Computed values

Cs2Au2SnS4 in C2/c, Ga substituting for Sn, 1 in 4 / LDA (remark: doubtful: the result may owe much to the strain of another method's geometry) / largest spin moment on one atom: 0.384 μB
Ta2Ru5Al3 in P-1, neutral Al-on-Ru antisite (site 2 of 3), 30-atom cell, from the pure elements / r²SCAN+SOC (remark: doubtful: it includes the strain energy of another functional's geometry) / formation energy: 0.91 eV
fergusonite TaYO₄ in C2/c, no. 15, Ru-on-Ta substitution (RuTa), on 1 of 4 sublattice sites / r²SCAN+D3(BJ) (remark: doubtful: it includes the strain energy of another functional's geometry) / substitution energy: 8.07 eV
Y₆SbP₂Se₃ in P1̄, no. 2 / r2SCAN / density of states within about 0.4 eV of the Fermi level: 0.313 states/eV per atom
SnPb₂SeTe₂ in P1, no. 1, neutral vacancy on the Se sublattice (VSe) (next to 3 Pb and 3 Sn), supercell size: 24 atoms, reference: pure elements / PBEsol / formation energy: 2.18 eV
BaAu3Ga2 in P6/mmm, Pt substituting for Au, 1 in 18 / r²SCAN+SOC (remark: doubtful: it includes the strain energy of another functional's geometry) / substitution energy: -0.56 eV
InCu₆O₈ in Fm3̄m, no. 225 / PBEsol+DMFT / largest lasting moment of a d shell in the paramagnet: 0.559 μB / largest instantaneous moment of a d shell: 0.902 μB
SnVZrSe₆ in Cm, no. 8, freestanding sheet, 1 monolayer / r²SCAN+D3(BJ) / work function: 5.91 eV